DFT results

According to SevenNet-l3i5 (machine-learned potential), Ni3Ge2 (R-3m) has a formation enthalpy of -0.33 eV atom⁻¹.
At the r2SCAN+SOC level, Hf3ZnGa3 (#12) (remark: doubtful: it includes the strain energy of another functional's geometry) shows a formation enthalpy of -0.52 eV atom⁻¹.
At the DFT-PBEsol level, InGa3Al2N6 (C2) shows a formation enthalpy of -0.75 eV atom⁻¹.
According to DFT-PBEsol, BaAu2BiSb (P4/nmm) has a formation enthalpy of -0.61 eV atom⁻¹.
At the MACE-MPA-0+D3(BJ) (machine-learned potential) level, ordered Cd0.75Hg0.25S (#6) shows a formation enthalpy of -0.56 eV atom⁻¹.
At the hybrid DFT (HSE06) level, Mg2ZnO3 (#129) shows a formation enthalpy of -2.38 eV atom⁻¹.
According to rev-vdW-DF2, LaYAgAl (P4mm) (remark: doubtful: it includes the strain energy of another functional's geometry) has a formation enthalpy of -0.38 eV atom⁻¹.
According to PET-OMat-S (machine-learned potential), Pt2Cu (#63) has a formation enthalpy of -0.11 eV atom⁻¹.
According to hybrid DFT (HSE06), Sc8AlInBi2N4 (Imm2) (remark: doubtful: it includes the strain energy of another functional's geometry) has a formation enthalpy of -1.24 eV atom⁻¹.
At the PET-MAD-S 1.6 (machine-learned potential) level, CsAsS3 (#71) shows a formation enthalpy of -0.65 eV atom⁻¹.
According to DFT (LDA), Al3As2Sb (#31) has a formation enthalpy of -0.38 eV atom⁻¹.
According to r2SCAN+rVV10, ordered HfS1.5Se0.5 (#11) (remark: doubtful: it includes the strain energy of another functional's geometry) has a formation enthalpy of -1.80 eV atom⁻¹.
At the DFT (LDA) level, SrZnAsF (#129) (remark: doubtful: it includes the strain energy of another functional's geometry) shows a formation enthalpy of -1.98 eV atom⁻¹.
According to MS0, ScRhAs (#189) (remark: doubtful: it includes the strain energy of another functional's geometry) has a formation enthalpy of -1.20 eV atom⁻¹.
At the rVV10 level, Sn2PtSe6 (#162) shows a formation enthalpy of -0.35 eV atom⁻¹.
At the DFT (LDA) level, Y4SiAs2Se (#119) (remark: doubtful: it includes the strain energy of another functional's geometry) shows a formation enthalpy of -1.49 eV atom⁻¹.